First-principles data

Crystal & Space group & Theory & Remark & Atomic volume [A^3/atom] \\
\hline
ZnPd$_2$Y & P6$_3$/mmc & PET-OMAD-S (machine-learned potential) & - & 18 \\
MgCr$_4$Mo & F$\bar{4}$3m & optPBE-vdW & - & 13 \\
PbCuS$_3$ & P2$_1$/m & rev-vdW-DF2 & doubtful: the cell's symmetry or starting geometry may have kept it from a lower structure & 24 \\
Al$_5$Co$_2$Ta & I4/mmm & HSE06 & - & 13 \\